Simulation summary

With r2SCAN, we obtain for a (100)-oriented surface of monoclinic Ag2Au6Zn3 (space group C2/m, no. 12) (film thickness 9.2 Å) a mean distance to the nearest neighbour of 2.677 Å, a distance between the film's outermost nuclei of 8.172 Å and a shortest distance between two atoms of 2.559 Å.
With r2SCAN, we obtain for a (100)-oriented surface of tetragonal GaIn2PSb2 (space group I-4m2, no. 119) (film thickness 8.7 Å) a mean distance to the nearest neighbour of 2.605 Å, a distance between the film's outermost nuclei of 7.255 Å and a shortest distance between two atoms of 2.520 Å.